RaBe2P2 in I4/mmm by PBEsol -> minimum optical phonon frequency ω<sub>min</sub> at the Γ point (imaginary modes negative) 103.1 cm^-1
Ge1 Pd1 Ti1(11-20) surface in P6<sub>3</sub>mc, 8.4 Å thick layer by r²SCAN -> work function φ 4.4 eV
Ca1 In4 Ni1(110) surface in Cmcm, 8.5 Å thick layer by HISS -> calculated energy gap 0.0 eV
Ag2 Ni1 O2 Se2 Sr2(100) surface in I4/mmm, 7.9 Å thick layer by r²SCAN -> net magnetic moment μ 0.1 Bohr magnetons per atom
Cd3 Se2 Te1(010) surface in Imm2, 19.8 Å thick layer by HISS -> electron affinity χ 4.2 eV
Al3 B5 N5 P3 in Cm, V<sub>B</sub>[0] (site 1 of 5), 32 atoms per supercell by r²SCAN+D3(BJ)-ATM (remark: doubtful: the cell, or its vacuum, may be too small for this result) -> total spin moment m<sub>s</sub> of the cell 0.500 Bohr magnetons, max. atomic spin moment m<sub>s</sub> 0.153 Bohr magnetons
H1 Ho1 O1(110) surface in F-43m, 3.7 Å thick layer by PBEsol -> max. atomic spin moment m<sub>s</sub> 3.806 Bohr magnetons
MnRhTe in F-43m, (110) surface, 4.3 Å film by PBEsol+DMFT -> max. long-lived d moment (PM state) 3.990 Bohr magnetons, max. instantaneous d moment 4.079 Bohr magnetons
Mo2 Se7 Ta2 Te1 in Pm, V<sub>Ta</sub>[0] (next to 4 Se and 2 Te), 24 atoms per supercell by HSE06+D3(BJ) -> electronic density of states near the Fermi level (within about 0.4 eV) 0.333 states/eV per atom
Cu4GaTe5 in R3m by HSE06 -> electronic density of states near the Fermi level (within about 0.2 eV) 0.476 states/eV per atom
Nb5 Ta6(100) surface in C2/m, 11.7 Å thick layer by r²SCAN+rVV10 -> work function φ 3.6 eV
Mg1 O4 Sn2 Zn1 in Pm, V<sub>O</sub>[0] (site 1 of 4), 32 atoms per supercell by r²SCAN+D3(BJ) -> average outward relaxation of the first-neighbor shell around the defect -0.037 angstrom, largest displacement magnitude among host-lattice atoms 0.200 angstrom